Relaxed structures from a DFT study of the aqueous cleavage of the Si-O bond of Si(NH2)2(OH)-OSiH3 (a cluster model of silicon oxynitride) by H2F3⁻; 3 further explicit waters

They can include metastable forms and fragments. Learned potentials proposed many of the starting structures.

The reactants' complex (3 F, 16 H, 2 N, 5 O and 2 Si atoms, charge -1, singlet), relaxed in B3LYP-D4 in a continuum of water:
28
pbc="F F F"
N -0.981 1.256 -0.015
Si -1.055 0.242 1.497
N -2.335 0.681 2.498
O -1.246 -1.281 1.014
O 0.353 0.601 2.204
Si 1.772 0.24 2.958
F 1.415 1.333 -1.062
F -2.643 0.176 -2.01
F -1.145 -1.194 -3.082
O 2.416 -0.963 -0.502
O 0.847 0.641 -3.559
O 0.085 -2.292 -0.967
H -0.003 1.271 -0.454
H -1.223 2.236 0.173
H 1.072 0.922 -2.637
H -2.291 1.508 3.089
H -0.73 -1.678 0.235
H 2.864 0.986 2.295
H 1.673 0.657 4.377
H 2.027 -1.217 2.882
H 0.972 -1.858 -0.875
H -1.954 -0.476 -2.528
H -3.293 0.411 2.288
H 3.133 -1.132 -1.131
H 2.086 -0.041 -0.717
H 0.144 -0.032 -3.439
H -1.645 0.92 -0.744
H -0.316 -1.917 -1.787

The products' complex (3 F, 16 H, 2 N, 5 O and 2 Si atoms, charge -1, singlet), relaxed in B3LYP-D4 in a continuum of water:
28
pbc="F F F"
N 0.48 0.935 0.862
Si 1.013 -0.862 0.333
N -0.533 -0.914 -0.895
O 1.979 -0.141 -0.899
O -1.535 2.899 -2.204
Si -0.022 2.808 -2.842
F -2.053 1.372 -0.268
F 1.299 -2.466 -0.17
F -0.152 -1.435 1.525
O 0.383 -3.524 3.226
O 2.274 -0.86 1.513
O -2.71 -0.206 1.776
H 1.185 1.612 0.56
H -1.764 2.294 -1.425
H -2.549 0.416 1.026
H -1.186 -0.116 -0.803
H 2.499 -0.791 -1.39
H 0.059 3.824 -3.919
H 0.255 1.465 -3.419
H 1.024 3.092 -1.823
H -0.211 -0.929 -1.866
H 0.425 1.003 1.881
H 1.005 -4.098 2.754
H 0.19 -2.803 2.592
H -0.434 1.254 0.49
H 2.048 -1.342 2.32
H -1.885 -0.722 1.816
H -1.082 -1.765 -0.75

An intermediate (3 F, 16 H, 2 N, 5 O and 2 Si atoms, charge -1, singlet), relaxed in B3LYP-D4 in a continuum of water:
28
pbc="F F F"
N 0.531 -1.612 0.409
Si -0.995 -0.707 -0.396
N -0.332 0.99 0.344
O -1.839 -1.024 1.088
O -2.317 0.136 -1.108
Si -2.6 0.773 -2.579
F 1.612 0.232 2.218
F -1.395 -2.199 -1.107
F 0.046 -0.371 -1.749
O 3.642 0.763 0.739
O -0.601 -0.491 3.519
O 2.673 0.507 -1.857
H 1.047 -1.042 1.107
H 0.218 -2.459 0.891
H 1.748 0.201 -1.788
H 0.041 1.604 -0.384
H -2.749 -0.698 1.06
H -4 1.271 -2.607
H -2.444 -0.223 -3.674
H -1.702 1.923 -2.875
H -1.102 1.494 0.789
H 1.205 -1.908 -0.302
H 3.907 1.677 0.918
H 2.87 0.586 1.354
H 0.266 -0.203 3.147
H -1.121 -0.699 2.708
H 2.985 0.601 -0.927
H 0.408 0.879 1.062

An intermediate (3 F, 16 H, 2 N, 5 O and 2 Si atoms, charge -1, singlet), relaxed in B3LYP-D4 in a continuum of water:
28
pbc="F F F"
N -0.706 0.907 -0.194
Si 1.135 0.299 -0.338
N 1.182 0.825 -1.988
O 0.561 -1.231 0.071
O 1.516 1.313 0.933
Si 2.884 1.615 1.792
F 2.748 -0.303 -0.448
F -3.505 -2.102 -0.405
F -2.575 -0.579 -1.836
O -1.766 0.464 2.598
O -0.41 -1.169 -3.387
O -1.61 -2.06 1.55
H -1.363 0.39 -0.804
H -0.798 1.899 -0.429
H 0.576 1.578 -2.307
H 2.093 0.894 -2.438
H 1.252 -1.909 0.096
H 3.378 0.393 2.476
H 3.963 2.158 0.93
H 2.54 2.629 2.819
H -2.337 -2.124 0.892
H -3.064 -1.373 -1.102
H -1.051 0.545 3.247
H -1.751 -0.487 2.322
H 0.219 -0.539 -2.963
H -1.235 -1.032 -2.872
H -1.055 0.811 0.773
H -0.822 -1.81 1.013

An intermediate (3 F, 16 H, 2 N, 5 O and 2 Si atoms, charge -1, singlet), relaxed in B3LYP-D4 in a continuum of water:
28
pbc="F F F"
N 1.929 -0.587 2.027
Si 0.281 -0.624 0.971
N -1.283 -0.873 -0.073
O 0.958 0.481 -0.017
O -0.584 -0.199 2.304
Si -1.241 0.953 3.264
F -0.684 -1.952 -2.424
F -0.205 1.785 -1.827
F 0.57 -2.234 0.812
O 1.53 1.046 -3.686
O -2.505 1.829 -0.653
O 1.78 -1.616 -2.836
H 1.888 -1.21 2.84
H 2.13 0.353 2.384
H 0.79 -1.788 -2.685
H -1.808 0.005 -0.217
H 0.453 0.955 -0.755
H -2.138 0.29 4.239
H -2.018 1.921 2.449
H -0.172 1.682 3.991
H -1.928 -1.522 0.386
H 2.747 -0.869 1.478
H 0.866 1.361 -3.022
H 1.678 0.106 -3.437
H -1.629 1.9 -1.127
H -2.384 2.318 0.175
H 2.045 -2.232 -3.533
H -1.066 -1.282 -1.027

An intermediate (3 F, 16 H, 2 N, 5 O and 2 Si atoms, charge -1, singlet), relaxed in B3LYP-D4 in a continuum of water:
28
pbc="F F F"
N 0.936 0.63 1.9
Si 0.435 0.91 0.031
N -0.151 1.399 -1.767
O 0.969 -0.582 -0.432
O -1.254 0.336 0.408
Si -2.487 1.264 1.01
F -1.958 -1.938 0
F -0.163 2.475 0.538
F 1.932 1.711 -0.247
O -0.241 -1.729 -2.404
O 3.476 -0.992 -0.893
O 0.669 -2.53 1.248
H 0.512 1.297 2.55
H 0.673 -0.313 2.203
H -1.618 -0.984 0.158
H 0.646 1.689 -2.341
H 0.807 -1.77 0.582
H -3.643 0.343 1.168
H -2.175 1.83 2.344
H -2.897 2.347 0.084
H -0.828 2.166 -1.789
H 1.951 0.704 2.016
H 0.266 -1.285 -1.636
H -1.034 -2.067 -1.959
H 2.486 -0.804 -0.709
H 3.536 -1.955 -0.954
H -0.269 -2.747 1.126
H -0.575 0.593 -2.238
